InSc2, (10-10) slab, ca. 9 Å thick, outermost scandium exchanged for lanthanum by PBEsol → electron work function 2.78 eV
(10-10) hexagonal NbTa5N6 surface [P-62m], 9.0 Å thick film by PBEsol → electron work function 4.70 eV
PtPdGeSi [Pmc21], (010) surface, 6.1 Å film by PBEsol → electron work function 4.35 eV
Sb2SeTe2, bismuth at the selenium position (Bi_Se) in a sheet, biaxially strained in plane by +1.2%, doped at 1 in 7 by LDA → electron work function 4.91 eV
(010) monoclinic Bi4PO4Cl surface [C2/m], 5.7 Å thick film by PBE (remark: doubtful) → electron work function 3.56 eV
(001) beta-manganese(IV) oxide surface [P42/mnm], 4.3 Å thick film by PBE (remark: not the ground state) → electron work function 5.40 eV [experimental value: MnO2 (β, P42/mnm): work function = 5.38 eV (pyrolytic, high vacuum after heat treatment)]
SnCdSb2, (11-20) slab, thickness ≈ 7 Å, indices referred to the ordered cell, P substituted for the outermost Sb by PBEsol → electron work function 4.76 eV
(010) monoclinic WNbCN surface [Cm], 8.7 Å thick film by r²SCAN+SOC → electron work function 4.29 eV
CuGaI4 [C2/m], sheet, 1 layer by r2SCAN → electron work function 5.11 eV
MnPtSb [F-43m], (110) surface, 11.0 Å film by PBE → electron work function 4.56 eV
InAl3, (0001) film, about 8 Å thick, with Cd for the outermost In by RPBE (remark: doubtful) → electron work function 3.93 eV
magnesium monoxide, (001) slab, ca. 10 Å thick, outermost magnesium exchanged for copper by HSE06 (remark: doubtful: this k-mesh is coarse for a metal) → electron work function 5.94 eV
(11-20) rhombohedral Sn2Mg2As3 surface [R3m], 10.1 Å thick film by PBE → electron work function 4.18 eV
V2CSi [R-3m], (11-20) surface, 7.2 Å film by PBE → electron work function 3.95 eV
(010) orthorhombic WTa surface [Cmmm], 9.2 Å thick film by PBE → electron work function 4.75 eV
(110) tetragonal Cu2SrSb2 surface [P4/nmm], 4.5 Å thick film by r²SCAN+SOC → electron work function 3.94 eV